Computed values

Hf_Si defect 3.8 Å beneath the Co/Si-terminated (110) surface of CoSi2; rev-vdW-DF2; Hf z-coordinate relative to the top atoms of the clean slab (positive towards vacuum) -3.67 Å; Hf offset from the lattice site 0.13 Å; nearest Hf–Co separation 2.42 Å; nearest Hf–Si separation 2.74 Å; q_Bader(Hf) 1.38 e; Δr_max (host atoms) 0.24 Å